DFT results

Q: What does rev-vdW-DF2 give for the reaction SiCl4* → SiCl3* + Cl* on Si-terminated C54-TiSi2(111) precovered with 10.3 Cl per nm² (1.36 nm² cell) (remark: this method missed its lab check on clean surfaces' barriers; the layer has a lower arrangement that the search missed; the barrier may be too high, as the path starts above the reactants' lowest state; the surface itself rearranges; counts from the reactant's rearranged layer; the top may be too high, as its layer is in a higher form than the reactant's; may include a further rebuilding of the surface; the barrier may be too low, as DFT didn't follow the whole path)?
A: The energy of the transition state relative to the gas-phase reactant is 1.72 eV.

Task: estimate the optB88-vdW//rev-vdW-DF2 result for the Mo(N(CH3)2)4* → Mo(N(CH3)2)3* + N(CH3)2* step on Si-covered Mo(110) (11.4 Si atoms per nm²) (1.75 nm² cell) (remark: the same calculation in rev-vdW-DF2 missed its lab check on clean surfaces' barriers; the surface itself rearranges; DFT didn't follow the whole path).
Answer: energy of the transition state relative to the gas-phase reactant -1.30 eV